Simulation summary

[DFT-r2SCAN] EuPd2Al3 [P6/mmm]: signed spin polarisation of the current (majority +, minority −) = -32 %, min. plasma freq. over all directions = 3.42 eV, largest plasma energy ħω_p along any direction = 4.55 eV, ρ × λ = 16.1 10⁻¹⁶ Ω m², resistivity × electron MFP, best axis = 12.2 10⁻¹⁶ Ω m², ρ0λ along the worst transport axis = 19.0 10⁻¹⁶ Ω m²
[DFT-r2SCAN] FeCo4Al [C2/m]: signed spin polarisation of the current (majority +, minority −) = 76 %, min. plasma freq. over all directions = 5.40 eV, largest plasma energy ħω_p along any direction = 6.05 eV, ρ × λ = 9.7 10⁻¹⁶ Ω m², resistivity × electron MFP, best axis = 8.3 10⁻¹⁶ Ω m², ρ0λ along the worst transport axis = 13.2 10⁻¹⁶ Ω m²
[DFT-r2SCAN] Y4IrCu3 [Pmm2]: signed spin polarisation of the current (majority +, minority −) = 0.00 %, min. plasma freq. over all directions = 2.09 eV, largest plasma energy ħω_p along any direction = 4.07 eV, ρ × λ = 17.9 10⁻¹⁶ Ω m², resistivity × electron MFP, best axis = 13.4 10⁻¹⁶ Ω m², ρ0λ along the worst transport axis = 49.2 10⁻¹⁶ Ω m²
[DFT-r2SCAN] L10 TiRh: signed spin polarisation of the current (majority +, minority −) = 0.00 %, min. plasma freq. over all directions = 4.84 eV, largest plasma energy ħω_p along any direction = 6.31 eV, ρ × λ = 7.4 10⁻¹⁶ Ω m², resistivity × electron MFP, best axis = 5.9 10⁻¹⁶ Ω m², ρ0λ along the worst transport axis = 8.5 10⁻¹⁶ Ω m²
[DFT-r2SCAN] Fe2Co2Al7 [C2/m]: signed spin polarisation of the current (majority +, minority −) = 95 %, min. plasma freq. over all directions = 3.25 eV, largest plasma energy ħω_p along any direction = 3.59 eV, ρ × λ = 27.9 10⁻¹⁶ Ω m², resistivity × electron MFP, best axis = 25.0 10⁻¹⁶ Ω m², ρ0λ along the worst transport axis = 31.4 10⁻¹⁶ Ω m²
[DFT-r2SCAN] ScCu5 [F-43m]: signed spin polarisation of the current (majority +, minority −) = 0.00 %, min. plasma freq. over all directions = 4.09 eV, largest plasma energy ħω_p along any direction = 4.09 eV, ρ × λ = 12.5 10⁻¹⁶ Ω m², resistivity × electron MFP, best axis = 12.5 10⁻¹⁶ Ω m², ρ0λ along the worst transport axis = 12.5 10⁻¹⁶ Ω m²
[DFT-r2SCAN] LaCu11Al [C2/m]: signed spin polarisation of the current (majority +, minority −) = 0.00 %, min. plasma freq. over all directions = 3.52 eV, largest plasma energy ħω_p along any direction = 4.72 eV, ρ × λ = 15.5 10⁻¹⁶ Ω m², resistivity × electron MFP, best axis = 13.1 10⁻¹⁶ Ω m², ρ0λ along the worst transport axis = 20.6 10⁻¹⁶ Ω m²
[DFT-r2SCAN] Ho2Rh3In [R-3m]: signed spin polarisation of the current (majority +, minority −) = 0.00 %, min. plasma freq. over all directions = 3.21 eV, largest plasma energy ħω_p along any direction = 4.90 eV, ρ × λ = 15.9 10⁻¹⁶ Ω m², resistivity × electron MFP, best axis = 10.8 10⁻¹⁶ Ω m², ρ0λ along the worst transport axis = 20.9 10⁻¹⁶ Ω m²
[DFT-r2SCAN] MnCo7 [Im-3m]: signed spin polarisation of the current (majority +, minority −) = 43 %, min. plasma freq. over all directions = 7.48 eV, largest plasma energy ħω_p along any direction = 7.48 eV, ρ × λ = 6.1 10⁻¹⁶ Ω m², resistivity × electron MFP, best axis = 6.1 10⁻¹⁶ Ω m², ρ0λ along the worst transport axis = 6.1 10⁻¹⁶ Ω m²
[DFT-r2SCAN] Mn3Al5 [I4/mmm]: signed spin polarisation of the current (majority +, minority −) = -26 %, min. plasma freq. over all directions = 3.42 eV, largest plasma energy ħω_p along any direction = 3.52 eV, ρ × λ = 20.4 10⁻¹⁶ Ω m², resistivity × electron MFP, best axis = 20.1 10⁻¹⁶ Ω m², ρ0λ along the worst transport axis = 21.0 10⁻¹⁶ Ω m²
[DFT-r2SCAN] ThFeAl4 [Cmcm]: signed spin polarisation of the current (majority +, minority −) = 0.00 %, min. plasma freq. over all directions = 1.78 eV, largest plasma energy ħω_p along any direction = 3.74 eV, ρ × λ = 20.5 10⁻¹⁶ Ω m², resistivity × electron MFP, best axis = 14.0 10⁻¹⁶ Ω m², ρ0λ along the worst transport axis = 55.9 10⁻¹⁶ Ω m²
[DFT-r2SCAN] D022 TiAl3 [I4/mmm]: signed spin polarisation of the current (majority +, minority −) = 0.00 %, min. plasma freq. over all directions = 4.14 eV, largest plasma energy ħω_p along any direction = 4.54 eV, ρ × λ = 14.4 10⁻¹⁶ Ω m², resistivity × electron MFP, best axis = 14.1 10⁻¹⁶ Ω m², ρ0λ along the worst transport axis = 14.9 10⁻¹⁶ Ω m²
[DFT-r2SCAN] FeCo6Al5 [P-3m1]: signed spin polarisation of the current (majority +, minority −) = 0.00 %, min. plasma freq. over all directions = 0.40 eV, largest plasma energy ħω_p along any direction = 3.65 eV, ρ × λ = 21.2 10⁻¹⁶ Ω m², resistivity × electron MFP, best axis = 14.3 10⁻¹⁶ Ω m², ρ0λ along the worst transport axis = 513.7 10⁻¹⁶ Ω m²
[DFT-r2SCAN] Fe2HfAl [Fm-3m]: signed spin polarisation of the current (majority +, minority −) = 0.00 %, min. plasma freq. over all directions = 2.75 eV, largest plasma energy ħω_p along any direction = 2.75 eV, ρ × λ = 15.1 10⁻¹⁶ Ω m², resistivity × electron MFP, best axis = 15.1 10⁻¹⁶ Ω m², ρ0λ along the worst transport axis = 15.1 10⁻¹⁶ Ω m²
[DFT-r2SCAN] NdNiAl2 [Cmcm]: signed spin polarisation of the current (majority +, minority −) = 0.00 %, min. plasma freq. over all directions = 3.02 eV, largest plasma energy ħω_p along any direction = 4.37 eV, ρ × λ = 17.8 10⁻¹⁶ Ω m², resistivity × electron MFP, best axis = 13.6 10⁻¹⁶ Ω m², ρ0λ along the worst transport axis = 26.3 10⁻¹⁶ Ω m²
[DFT-r2SCAN] U2Co3Al9 [Cmcm]: signed spin polarisation of the current (majority +, minority −) = 0.00 %, min. plasma freq. over all directions = 0.56 eV, largest plasma energy ħω_p along any direction = 1.12 eV, ρ × λ = 82.2 10⁻¹⁶ Ω m², resistivity × electron MFP, best axis = 55.5 10⁻¹⁶ Ω m², ρ0λ along the worst transport axis = 209.3 10⁻¹⁶ Ω m²
[DFT-r2SCAN] Nb2Co3Ga [P63/mmc]: signed spin polarisation of the current (majority +, minority −) = 38 %, min. plasma freq. over all directions = 2.35 eV, largest plasma energy ħω_p along any direction = 3.60 eV, ρ × λ = 16.8 10⁻¹⁶ Ω m², resistivity × electron MFP, best axis = 11.1 10⁻¹⁶ Ω m², ρ0λ along the worst transport axis = 22.7 10⁻¹⁶ Ω m²
[DFT-r2SCAN] Mn2Co3Si [Cmmm]: signed spin polarisation of the current (majority +, minority −) = 75 %, min. plasma freq. over all directions = 2.66 eV, largest plasma energy ħω_p along any direction = 3.21 eV, ρ × λ = 19.0 10⁻¹⁶ Ω m², resistivity × electron MFP, best axis = 16.1 10⁻¹⁶ Ω m², ρ0λ along the worst transport axis = 21.5 10⁻¹⁶ Ω m²
[DFT-r2SCAN] Hf2Ta2Al3 [P6/mmm]: signed spin polarisation of the current (majority +, minority −) = 0.00 %, min. plasma freq. over all directions = 2.70 eV, largest plasma energy ħω_p along any direction = 3.54 eV, ρ × λ = 18.7 10⁻¹⁶ Ω m², resistivity × electron MFP, best axis = 16.0 10⁻¹⁶ Ω m², ρ0λ along the worst transport axis = 28.0 10⁻¹⁶ Ω m²
[DFT-r2SCAN] Ca5Al5Sn [P-6m2]: signed spin polarisation of the current (majority +, minority −) = 0.00 %, min. plasma freq. over all directions = 2.58 eV, largest plasma energy ħω_p along any direction = 2.59 eV, ρ × λ = 33.1 10⁻¹⁶ Ω m², resistivity × electron MFP, best axis = 31.4 10⁻¹⁶ Ω m², ρ0λ along the worst transport axis = 37.0 10⁻¹⁶ Ω m²
[DFT-r2SCAN] Fe2Ni5Ga [Cmmm]: signed spin polarisation of the current (majority +, minority −) = 78 %, min. plasma freq. over all directions = 5.05 eV, largest plasma energy ħω_p along any direction = 5.15 eV, ρ × λ = 11.1 10⁻¹⁶ Ω m², resistivity × electron MFP, best axis = 9.8 10⁻¹⁶ Ω m², ρ0λ along the worst transport axis = 12.2 10⁻¹⁶ Ω m²
[DFT-r2SCAN] Sm2W3Si4 [P21/c]: signed spin polarisation of the current (majority +, minority −) = 0.00 %, min. plasma freq. over all directions = 1.69 eV, largest plasma energy ħω_p along any direction = 2.37 eV, ρ × λ = 38.2 10⁻¹⁶ Ω m², resistivity × electron MFP, best axis = 32.1 10⁻¹⁶ Ω m², ρ0λ along the worst transport axis = 58.9 10⁻¹⁶ Ω m²
[DFT-r2SCAN] TaRh [Pmma]: signed spin polarisation of the current (majority +, minority −) = 0.00 %, min. plasma freq. over all directions = 3.99 eV, largest plasma energy ħω_p along any direction = 6.03 eV, ρ × λ = 8.9 10⁻¹⁶ Ω m², resistivity × electron MFP, best axis = 6.6 10⁻¹⁶ Ω m², ρ0λ along the worst transport axis = 13.8 10⁻¹⁶ Ω m²
[DFT-r2SCAN] MnIr8 [I4/mmm]: signed spin polarisation of the current (majority +, minority −) = -3 %, min. plasma freq. over all directions = 5.62 eV, largest plasma energy ħω_p along any direction = 5.87 eV, ρ × λ = 8.2 10⁻¹⁶ Ω m², resistivity × electron MFP, best axis = 7.5 10⁻¹⁶ Ω m², ρ0λ along the worst transport axis = 8.5 10⁻¹⁶ Ω m²